Simulation summary

- baddeleyite-type hafnium oxide, Pd_Hf center, total magnetic moment 0 μB for q = 0 and 1 μB for q = -1: r2SCAN (remark: the host also self-traps holes; such energies were too low in their lab check) vertical luminescence energy for valence-band hole capture, initial defect charge -1 0.76 eV, vertical photoionisation energy for hole release from charge state 0 2.88 eV